Calculated properties

When HgTl [Pm$\bar{3}$m] (r2SCAN-relaxed structure) is calculated with HSE06 + Boltzmann transport with a constant mean free path (remark: the same calculation in r2SCAN missed its lab check), the 295 K ordinary Hall coeff. (low field, − for electrons, + for holes) is -2.60 ×10⁻¹⁰ m³/C.